Computed values

1. Sc2InN3 in Immm, +1% uniaxial strain along [100]: DFT-LDA theoretical band gap 1.06 eV
2. Cd3MgSTe3 in R3m, no. 160: DFT (PBEsol) lowest optical phonon at the zone centre (negative if imaginary) 22.45 cm⁻¹, mean lattice thermal conductivity at 300 K 3.352 W/(m K), lattice thermal conductivity across the c axis at 300 K 3.627 W/(m K), mean lattice thermal conductivity at 300 K with a single isotope of each element 3.403 W/(m K)
3. CuC2N3 in Cmcm, -1% biaxial strain in the (010) plane: rVV10 (remark: doubtful: it relaxed to a cell whose proportions differ from the given one's by over 8%) volume 13.2 Å³/atom
4. Hf2AlO (hafnium aluminum oxide) in P6_3/mmc, no. 194, using the Ti2AlO cell parameters: DFT-LDA density of states within about 0.2 eV of the Fermi level 0.436 states/eV per atom
5. HgZnCdSe3 (mercury zinc cadmium selenide) in Cc, no. 9: PET-OMat-S (machine-learned potential) transverse speed of sound in a polycrystal 1.731 km/s, elastic Debye temperature 190.4 K
6. CdI2-type SiS2 in P-3m1: r2SCAN+D3(BJ) theoretical smallest direct gap 2.348 eV
7. intermetallic Ta5Al in Cmmm, no. 65: HISS lowest optical phonon at the zone centre (negative if imaginary) 72.08 cm⁻¹
8. intermetallic LaMo5 in P4/mmm, no. 123: HSE06 hybrid DFT theoretical band gap 0.00 eV